compound, system, functional, remark, "shortest B-Mo distance (adsorbate B, surface Mo) [Å]", "shortest H-Mo distance (adsorbate H, surface Mo) [Å]", maximum B-H bond length within the adsorbate [Å]
BH2(ads) on Cl-precovered Mo(110) with an Cl areal density of 5.3 × 10^14 cm⁻², lateral cell area: 1.12 nm², rev-vdW-DF2, "the layer rearranges into a higher form than its reference, and a lower one may exist", 2.19, 1.88, 1.30